bare (100) face of MgO, Si atom (in a molecule with no bond to the surface; bonded to N and 3 C; one of 2 alike) of intact adsorbed SiMe3(NHSiMe3), coverage 0.71 per nm²; r2SCAN ΔSCF on r2SCAN+rVV10 geometries (remark: not checked against measurements); core-level Si 2p3/2 binding-energy shift relative to Si bonded to N and 3 C in gaseous SiMe3(NHSiMe3): -0.46 eV; initial-state part of the Si 2p3/2 shift (relative to Si bonded to N and 3 C in gaseous SiMe3(NHSiMe3)): 0.30 eV; final-state (screening) part of the Si 2p3/2 shift (relative to Si bonded to N and 3 C in gaseous SiMe3(NHSiMe3)): -0.76 eV
gaseous ReS2, name: rhenium disulfide; binary-encounter-Bethe (BEB) theory on G0W0 levels//ωB97X-D3(BJ) (remark: not checked against measurements); total electron-impact ionization cross section at the peak: 13.6 Å²; electron energy at the ionization cross section maximum: 61 eV
amorphous InGaZnO_x (In/Ga/Zn molar ratio 2/1/1), In atom (bonded to 5 O; 3.14 Å from the defect) at an O vacancy with one H 3.7 Å away (charge -1; as H on metal; the missing O was bonded to 1 In, 1 Ga and 1 Zn; the metals nearest to the vacant site are In at 2.2 Å, In at 2.6 Å, Ga at 3.3 Å, Zn at 3.6 Å and Ga at 3.8 Å); HSE06 on r2SCAN geometries (remark: such values missed their lab check, which had only other elements; a learned potential made the glass; it may ionize in a larger cell; metals trap two of the electrons, and in HSE06 such forms are almost never as stable as charge +1; includes a lasting rearrangement of the glass); ¹¹⁵In nuclear quadrupole coupling constant (C_Q): 321 MHz
hydroxylated monoclinic HfO2(001), with 7.6 bridging OH per nm², surface Hf atom (bonded to 6 O; 1.5 Å below the adsorbate-free surface's top heavy atom) beside reacted Zr(NMe2)4 (turned into C8H26N4Zr (with H2 from the slab, on O)), coverage 0.95 per nm²; r2SCAN on r2SCAN+rVV10 geometries (remark: other products may be lower); ground-state Bader charge of Hf: 2.59 e; Bader charge on Hf in the core-hole state, including the charge of the hole: 2.73 e